Simulation summary

Lu₂ZnTiO₆ (R3̄, #148) by PBEsol (remark: doubtful) -> CBM effective mass 1.86 m0
Mg₂VO₃ (Immm, #71) by MGGAC -> CBM effective mass 0.39 m0
K₂Au₂SeS₃ (Amm2, #38) by PBEsol -> CBM effective mass 0.65 m0
CsRbCa₂Sb₂ (P4mm, #99) by HSE06 -> CBM effective mass 0.23 m0
In₂GaAl₃P₆ (P4̄m2, #115) by PBEsol (remark: doubtful) -> CBM effective mass 0.36 m0
MgGe3O4 (I4mm) by mBJ -> CBM effective mass 0.46 m0
Sr₂SeH₂ (I4/mmm, #139) by LDA -> CBM effective mass 0.40 m0
Cs₄AuAgAs₂ (C2/m, #12) by PBEsol+D3(BJ) (remark: doubtful) -> CBM effective mass 0.28 m0
Sn₂TeS₆ (P3̄1m, #162) by r²SCAN+D3(BJ) -> CBM effective mass 0.58 m0
Pb₄SSe₃ (R3m, #160) by SCAN -> CBM effective mass 0.39 m0
SrHN (Cmcm, #63) by r2SCAN -> CBM effective mass 0.33 m0
Ba₂ScAsO₆ (Fm3̄m, #225) by PBEsol -> CBM effective mass 0.57 m0
Sr2Ca2Cd2As2SbP (Cm) by PBEsol -> CBM effective mass 0.11 m0
RbAgH₂Br₄ (I222, #23) by PBEsol -> CBM effective mass 0.35 m0
Ca₂SiSe₂S₂ (Cc, #9) by PBEsol -> CBM effective mass 0.60 m0
SrCrF₆ (P312, #149) by r2SCAN (remark: doubtful) -> CBM effective mass 6.26 m0